1. tetragonal ordered Zn0.5Cd0.5O [P4/mmm]: DFT-LDA electronic DOS g(E_F) 0.046 states/eV per atom
2. HfZrCSe [R3m], +2.4% biaxial strain in the (0001) plane, other dimensions held: DFT (PBE) (remark: doubtful: the smearing may have much effect on the result) electronic DOS g(E_F) 0.229 states/eV per atom
3. trigonal WTiCN [P-3m1], +0.75% biaxial strain parallel to (0001): r2SCAN meta-GGA electronic DOS g(E_F) 0.652 states/eV per atom
4. hexagonal ordered CoCuIn0.5Al0.5 [P-6m2]: AM05 electronic DOS g(E_F) 0.626 states/eV per atom, electron spin polarization in an energy window around E_F -28.48 %, maximum local spin moment 1.024 Bohr magnetons
5. tetragonal PdPtGe2 [P4mm], initially P4mm: DFT (PBEsol) electronic DOS g(E_F) 0.157 states/eV per atom, avg. Fermi velocity v_F 9.626 10⁵ m/s
6. tetragonal TiCoCu2 [P4mm], +1% biaxial strain parallel to (001): DFT-LDA electronic DOS g(E_F) 0.465 states/eV per atom, avg. Fermi velocity v_F 3.460 10⁵ m/s
7. tetragonal Bi2Ga2AlN5 [I-4m2]: DFT (PBE) (remark: doubtful) electronic DOS g(E_F) 0.204 states/eV per atom
8. tetragonal LaYPt4Ga4 [P4mm], at a pressure of 4 GPa: DFT (PBEsol) (remark: doubtful) electronic DOS g(E_F) 0.608 states/eV per atom
9. tetragonal NiCu [I4_1/amd], +2.25% biaxial strain parallel to (001): WC electronic DOS g(E_F) 1.047 states/eV per atom, avg. Fermi velocity v_F 1.911 10⁵ m/s
10. monoclinic ordered NiGe0.5Si0.5 [P2_1]: DFT (PBE) electronic DOS g(E_F) 0.334 states/eV per atom
11. hexagonal ordered In0.5Al0.5Sn2O [P-6m2]: r2SCAN meta-GGA electronic DOS g(E_F) 0.343 states/eV per atom
12. BaSnO2S [P4/mmm], at 10 GPa: r2SCAN meta-GGA electronic DOS g(E_F) 0.014 states/eV per atom
13. cubic nickel monosilicide [Fm-3m]: DFT-LDA electronic DOS g(E_F) 0.591 states/eV per atom, avg. Fermi velocity v_F 7.991 10⁵ m/s
14. hexagonal BaReO3 [P6_3/mmc]: DFT (PBE) electronic DOS g(E_F) 0.166 states/eV per atom
15. 1T-NbTe2 [P-3m1]: r2SCAN meta-GGA electronic DOS g(E_F) 0.610 states/eV per atom, avg. Fermi velocity v_F 4.896 10⁵ m/s
16. Ba2TiMnO6 [P4/mmm], on the lattice of Ba2ZrMnO6: BLYP electronic DOS g(E_F) 0.196 states/eV per atom, electron spin polarization in an energy window around E_F 57.92 %, maximum local spin moment 2.752 Bohr magnetons